DFT results

We ran DFT (r2SCAN) on the (110) surface of PrMnB4 in Pbam (ending in PrB over B) and found that its work function is 3.03 eV. We ran r²SCAN+rVV10 with HSE06 band edges on a Ni dopant on a Sn site (NiSn) in BeCdSn2As4 in I-4 (2d site at (0, 0.5, 0.75)) and found that its emission width at 300 K (electron capture at charge 0) is 0.21 eV. We ran r²SCAN with HSE06 band edges on an Al dopant on a Si site (AlSi) in BaSrMgSi2O7 in P21 (2a position with (x, y, z) = (0.46, 0.2, 0.88)) and found that its emission width at 300 K (electron capture at charge 0) is 0.73 eV. When a C dopant on an O site (CO) in Sc2(SeO3)3 in P63/m (12i, frac. coords. 0.17 0.75 0.58, growth conditions minimizing the defect's E_form) is calculated with r²SCAN with HSE06 band edges (remark: further charges may be stable), the formation energy with Fermi level in mid gap is 5.82 eV. When N on S's site in CaIn2S4 in Cccm (site 8l at 0.21 0.93 0) is calculated with hybrid DFT (HSE06), the transition level above valence band (+2/+1) is 0.72 eV, the transition level below conduction band (+2/+1) is 2.39 eV, the transition level above valence band (+1/-1) is 1.34 eV and the transition level below conduction band (+1/-1) is 1.77 eV. We ran r²SCAN+rVV10 on a substitutionally disordered alloy of InxGa1−xAs (x = 0.111) in F-43m and found that its mean nearest neighbour distances (In–As) is 2.59 Å and its mean nearest neighbour distances (Ga–As) is 2.45 Å. When the CaCl2-type PtO2 (100) surface (top layer O, then Pt, from the bulk band edges) is calculated with DFT (r2SCAN), the ionization potential is 7.54 eV. When the Sr2HfGeO6 (110) surface in P4/mmm (top layer a half layer of O, then Sr2HfGeO2) is calculated with DFT (r2SCAN), the surface energy is 1.12 J/m². When the Ti2O3 (101) surface in Immm (top layer Ti, then O, from the bulk band edges) is calculated with r²SCAN+U, the electron affinity is 2.03 eV. When the (0001) surface of LaY2Ni9 in R-3m (ending in LaNi2 over 3 Ni) is calculated with DFT (r2SCAN), the work function is 3.15 eV. When the MgGa4O7 (31-1) surface in C2/c (top layer 2 O, then Ga2O) is calculated with DFT (r2SCAN), the filled surface states above valence top is 0.52 eV and the tensile surface stress averaged over directions is 0.6 N/m. We ran hybrid DFT (HSE06) on a N dopant on an O site (NO) in BaZr(BO3)2 in R-3 and found that its transition level above valence band (+1/0) is 1.15 eV, its transition level below conduction band (+1/0) is 4.91 eV, its transition level above valence band (0/-1) is 2.43 eV and its transition level below conduction band (0/-1) is 3.62 eV. When a N dopant on an O site (N_O) in ScVO4 in Cmcm (at (x, y, z) = (0.24, 0.98, 0.25), Wyckoff 8g) is calculated with hybrid DFT (HSE06), the transition level above valence band (+1/0) is 1.31 eV, the transition level below conduction band (+1/0) is 3.32 eV, the transition level above valence band (0/-1) is 2.26 eV and the transition level below conduction band (0/-1) is 2.36 eV. When Zn on Ga's site in Ga(IO3)3 in P63 (in equilibrium with the phases into which the crystal would decompose) is calculated with r²SCAN with HSE06 band edges (remark: further charges may be stable), the formation energy with Fermi level in mid gap is 0.31 eV. When the Ca2HfO4 (110) surface in Pbam (top layer Ca, then O, from the bulk band edges) is calculated with DFT (r2SCAN), the electron affinity is 0.04 eV. When a Si vacancy (VSi) in CaAl2SiO6 in Cc is calculated with r²SCAN with HSE06 band edges (remark: further charges may be stable), the unpaired electrons (charge +2) is 0.00, the unpaired electrons (charge +1) is 1, the unpaired electrons (charge 0) is 2, the unpaired electrons (charge -1) is 1, the unpaired electrons (charge -2) is 2 and the unpaired electrons (charge -3) is 1. When the (20-1) surface of HfNb5C4 in C2/m (ending in half a plane of Nb over Nb and 2 C) is calculated with DFT (r2SCAN), the work function is 3.58 eV. We ran DFT (r2SCAN) on a self-trapped hole in Mg2Zn3SeS4 in I-4m2 and found that its trapping energy is 0.07 eV, its level above valence band is 0.86 eV and its distortion energy is 0.79 eV. We ran DFT (r2SCAN) on the Bi2CuO4 (100) surface in I4cm (top layer a half layer of Cu, then O) and found that its empty surface states below conduction bottom is 0.44 eV and its tensile surface stress averaged over directions is -0.5 N/m. We ran DFT (r2SCAN) on the (001) surface of Sc11Si10 in I4/mmm (ending in half a plane of Sc over Si) and found that its work function is 3.49 eV. When a Zn–Zn defect pair (ZnGa–ZnGa) in cubic GaAs is calculated with hybrid DFT (HSE06), the transition level above valence band (-1/-2) is 0.24 eV and the transition level below conduction band (-1/-2) is 1.11 eV. When a Zn–Hf defect pair (ZnGa–HfGa) in β-Ga2O3 in C2/m is calculated with PBE0, the binding energy (positive if they attract) (Hf_Ga(+1) + Zn_Ga(0) → Hf_Ga–Zn_Ga(+1)) is 0.16 eV and the binding energy (positive if they attract) (Hf_Ga(+1) + Zn_Ga(-1) → Hf_Ga–Zn_Ga(0)) is 0.56 eV. We ran r²SCAN+rVV10 on the Ge4Te3Se (11-20) surface in R3m (top layer a half layer of Te, then Ge, from the bulk band edges) and found that its electron affinity is 4.22 eV. When a random alloy of Ga0.969B0.031P in F-43m is calculated with DFT (r2SCAN), the volume is 19.9 Å³ per atom.